DFT results

- orthorhombic ZnRhSc2 (Pmma, No. 51): r2SCAN meta-GGA plasma frequency 4.10 eV, rms Fermi velocity 4.63 ×10⁵ m/s, resistivity times mean free path 14.5 ×10⁻¹⁶ Ω m², lowest plasma frequency 3.14 eV, highest plasma frequency 5.05 eV, resistivity times mean free path along best axis 10.5 ×10⁻¹⁶ Ω m²
- GdAg2 (I4/mmm): r2SCAN meta-GGA plasma frequency 3.98 eV, rms Fermi velocity 6.15 ×10⁵ m/s, resistivity times mean free path 20.3 ×10⁻¹⁶ Ω m², lowest plasma frequency 3.65 eV, highest plasma frequency 4.14 eV, resistivity times mean free path along best axis 19.4 ×10⁻¹⁶ Ω m²
- orthorhombic VAsTe (Immm, No. 71): r2SCAN meta-GGA plasma frequency 1.69 eV, rms Fermi velocity 2.67 ×10⁵ m/s, resistivity times mean free path 49.5 ×10⁻¹⁶ Ω m², lowest plasma frequency 1.44 eV, highest plasma frequency 1.90 eV, resistivity times mean free path along best axis 39.9 ×10⁻¹⁶ Ω m²
- Cu2Cd Laves phase (P63/mmc): r2SCAN meta-GGA plasma frequency 6.92 eV, rms Fermi velocity 8.80 ×10⁵ m/s, resistivity times mean free path 9.74 ×10⁻¹⁶ Ω m², lowest plasma frequency 6.33 eV, highest plasma frequency 7.20 eV, resistivity times mean free path along best axis 9.18 ×10⁻¹⁶ Ω m²
- rhombohedral CaGeSi (R-3m, No. 166): r2SCAN meta-GGA plasma frequency 2.72 eV, rms Fermi velocity 6.42 ×10⁵ m/s, resistivity times mean free path 44.3 ×10⁻¹⁶ Ω m², lowest plasma frequency 2.18 eV, highest plasma frequency 2.95 eV, resistivity times mean free path along best axis 35.3 ×10⁻¹⁶ Ω m²
- orthorhombic Sn2Sr3Si2 (Immm, No. 71): r2SCAN meta-GGA plasma frequency 3.23 eV, rms Fermi velocity 4.86 ×10⁵ m/s, resistivity times mean free path 24.5 ×10⁻¹⁶ Ω m², lowest plasma frequency 2.30 eV, highest plasma frequency 4.51 eV, resistivity times mean free path along best axis 13.8 ×10⁻¹⁶ Ω m²
- hexagonal Zn3PtRh2Zr3 (P-62m, No. 189): r2SCAN meta-GGA plasma frequency 3.46 eV, rms Fermi velocity 3.31 ×10⁵ m/s, resistivity times mean free path 15.1 ×10⁻¹⁶ Ω m², lowest plasma frequency 2.84 eV, highest plasma frequency 4.46 eV, resistivity times mean free path along best axis 9.55 ×10⁻¹⁶ Ω m²
- ZrTi2Ir3 (P4/mmm): r2SCAN meta-GGA plasma frequency 3.65 eV, rms Fermi velocity 3.94 ×10⁵ m/s, resistivity times mean free path 16.6 ×10⁻¹⁶ Ω m², lowest plasma frequency 2.03 eV, highest plasma frequency 4.23 eV, resistivity times mean free path along best axis 12.8 ×10⁻¹⁶ Ω m²
- monoclinic Ba4GeSI2 (P2/m, No. 10): r2SCAN+rVV10 plasma frequency 0.26 eV, rms Fermi velocity 1.73 ×10⁵ m/s, lowest plasma frequency 0.19 eV, highest plasma frequency 0.35 eV, resistivity times mean free path along best axis 805 ×10⁻¹⁶ Ω m²
- Mg5In4Ga (P4/mmm): r2SCAN meta-GGA plasma frequency 8.91 eV, rms Fermi velocity 13.5 ×10⁵ m/s, resistivity times mean free path 8.81 ×10⁻¹⁶ Ω m², lowest plasma frequency 8.20 eV, highest plasma frequency 9.24 eV, resistivity times mean free path along best axis 8.36 ×10⁻¹⁶ Ω m²
- hexagonal CuFe3Nb2 (P63/mmc, No. 194): r2SCAN meta-GGA plasma frequency 2.51 eV, rms Fermi velocity 1.96 ×10⁵ m/s, resistivity times mean free path 16.6 ×10⁻¹⁶ Ω m², lowest plasma frequency 2.15 eV, highest plasma frequency 2.67 eV, resistivity times mean free path along best axis 15.7 ×10⁻¹⁶ Ω m²
- Ba2MnTaS6 (Fm-3m): r2SCAN meta-GGA plasma frequency 2.56 eV, rms Fermi velocity 3.97 ×10⁵ m/s, resistivity times mean free path 37.1 ×10⁻¹⁶ Ω m²